Simulation summary

| Compound | Space group | Theory | Result |
|---|---|---|---|
| Cr3Ni5 | Cmmm | r²SCAN | magnetisation 0.56 T; spin polarisation at Fermi level 32 % |
| SnZr5Ge2 | I4/mcm | r²SCAN | unscreened plasma energy of free electrons 2.34 eV; least unscreened plasma energy over polarisations 1.93 eV; lowest plasmon 16.90 eV; sunlight absorbed by an opaque piece 49 %; daylight through a 10 nm film 29 %; width of hyperbolic range 0.00 eV |
| Cr3CsO8 | Pnma | r²SCAN+U | net moment 0.00 μB/atom |
| CuLi6F12 | R-3 | r²SCAN | states at the Fermi level 0.59 per eV per atom |